Simulation summary

Q: What does r2SCAN+rVV10 give for NaInAl2Se4 (I422)?
A: The volume per atom is 24.1 Å³/atom.